Calculated properties

hydroxylated β-Ga2O3(010) surface (5.8 terminal OH nm⁻², 5.8 bridging OH nm⁻²), reaction OH* + EtSH → SEt* + H2O (surface group's replacement), 1.37 nm² cell; r2SCAN+rVV10 (remark: not checked against measurements); adsorption energy before reaction (negative if bound) -0.82 eV; ΔE_rxn from the separated reactants to the separated products -0.19 eV; reaction energy ΔE, separated reactants → separated products, at the most favorable site found -0.30 eV; reaction energy excluding product desorption (separated reactants to adsorbed products) -0.81 eV; E_des of the gaseous product 0.62 eV
2×1-reconstructed silicon (100) surface with each dimer capped by one NH2 and one H, every NH2 at the same end along the row, reaction N-H* + SiH(NMe2)3 → N-SiH(NMe2)2* + HNMe2 (first ligand exchange), 1.18 nm² cell; HSE06-D3(BJ)//r2SCAN+rVV10 (remark: not checked against measurements); reactant adsorption energy (negative if bound) -0.68 eV; ΔE_rxn (separated reactants → separated products) -0.55 eV; ΔE_rxn (separated reactants → separated products, best site found) -0.59 eV; energy change on going from infinitely separated reactants to surface-bound products, before any desorb -0.86 eV; desorption energy E_des of the gaseous product 0.31 eV
bare wurtzite ZnO(10-10), ligand transfer O* + SOCl2 → O-SOCl* + Cl*, which hands Cl to a top Zn atom (originally bonded to 3 O), 1.34 nm² cell; rev-vdW-DF2//r2SCAN+rVV10 (remark: not checked against measurements); adsorption energy before reaction (negative if bound) -0.88 eV; reaction energy referenced to the separated reactants -2.55 eV; ΔE (separated reactants → product, best site) -2.68 eV
hydroxylated monoclinic ZrO2(-111), with 4.5 bridging OH per nm², reaction O-H* + BCl3 → O-BCl2* + HCl (first ligand exchange), 1.33 nm² cell; RPBE//r2SCAN+rVV10 (remark: not checked against measurements); adsorption energy before reaction (negative if bound) -1.07 eV; reaction energy ΔE, separated reactants → separated products, at the most favorable site found -1.33 eV
otherwise H-terminated Si(001)-(2×1), reaction Ge2H6(g) → Ge2H5* + H* (dissociative adsorption) at the two atoms of one dimer (bare Ge and bare Ge), 2.36 nm² cell; rev-vdW-DF2//r2SCAN+rVV10 (remark: not checked against measurements); adsorption energy before reaction (negative if bound) -0.50 eV; energy of reaction, from isolated reactants to product -1.81 eV
α-cristobalite SiO2(101) terminated by 4.9 non-geminal single silanol groups per nm², reaction O-H* + AlMe3 → O-AlMe2* + CH4 (first ligand exchange), 1.63 nm² cell; RPBE//r2SCAN+rVV10 (remark: not checked against measurements); adsorption energy before reaction (negative if bound) -0.23 eV; ΔE_rxn from the separated reactants to the separated products -1.78 eV; reaction energy ΔE, separated reactants → separated products, at the most favorable site found -1.93 eV; reaction energy excluding product desorption (separated reactants to adsorbed products) -1.67 eV; E_des of the gaseous product -0.10 eV
TiO2 (anatase, clean (101) surface), reaction MoO2Cl2 → MoO2Cl* + Cl* (dissociative adsorption), 1.16 nm² cell; HSE06-D3(BJ)//r2SCAN+rVV10 (remark: not checked against measurements); adsorption energy before reaction (negative if bound) -1.72 eV; energy of reaction, from isolated reactants to product -1.96 eV
hydroxylated monoclinic HfO2(-111) with 2.3 terminal and 2.3 bridging OH/nm², reaction O-H* + RuCp2 → O-Ru(C5H5)* + CpH (first ligand exchange), 1.31 nm² cell; rev-vdW-DF2//r2SCAN+rVV10 (remark: not checked against measurements; the reference surface relaxed to a lower form); adsorption energy before reaction (negative if bound) -0.64 eV; ΔE_rxn from the separated reactants to the separated products 2.11 eV; reaction energy ΔE, separated reactants → separated products, at the most favorable site found 0.91 eV; reaction energy excluding product desorption (separated reactants to adsorbed products) 0.70 eV; E_des of the gaseous product 1.41 eV
amorphous Si3N4 substrate covered with NH2 at 4.3 per nm² and NH at 4.3 per nm², etch step (*N)2(*NH)Si(NH2) + H2O(g) → (*N)2Si(NH2)(OH) + *NH2 (H2O breaking the Si-N back bond (to *NH)), at the Si that starts bonded to N at 1.71, N at 1.71, N at 1.81 and N at 1.85 Å, whose 1.71 Å bond breaks, 1.16 nm² cell; rev-vdW-DF2//r2SCAN+rVV10 (remark: not checked against measurements; one patch of a glass that a learned potential made; one site of one small amorphous model; the surface is metastable, as it has a lower form); reactant adsorption energy (negative if bound) -0.67 eV; reaction energy ΔE at the best site identified (product minus isolated reactants) 1.74 eV
Cl-covered Si(001)-2×1, with one C atom just under the site, reaction H(g) + Cl* → HCl(g) (abstraction by a radical) at a surface Si atom, 2.36 nm² cell; HSE06-D3(BJ)//r2SCAN+rVV10 with a ωB97M-V cluster correction (remark: not checked against measurements); adsorption energy before reaction (negative if bound) 0.01 eV; ΔE_rxn from the separated reactants to the separated products -0.22 eV; reaction energy excluding product desorption (separated reactants to adsorbed products) -0.46 eV; E_des of the gaseous product 0.24 eV
clean Al0.5Ga0.5N(10-10), reaction NH3(g) → NH2* + H* (dissociative adsorption; NH2 goes to the Ga atom and H to the N atom) at two bonded surface atoms (bare Ga and bare N), 1.27 nm² cell; r2SCAN+rVV10 (remark: not checked against measurements; one random arrangement of the alloy; the adsorbed state is at another site); adsorption energy before reaction (negative if bound) -1.98 eV
amorphous Ta2O5 with 4.7 OH per nm², reaction O-HfCl3* + H2O → O-HfCl2(OH)* + HCl (co-reactant's ligand exchange; following O-H* + HfCl4 → O-HfCl3* + HCl; the grafted Hf is bonded to two O and one OH of the surface), 1.27 nm² cell; HSE06-D3(BJ)//r2SCAN+rVV10 (remark: not checked against measurements; one patch of a glass that a learned potential made); adsorption energy before reaction (negative if bound) -0.88 eV; reaction energy ΔE, separated reactants → separated products, at the most favorable site found 0.19 eV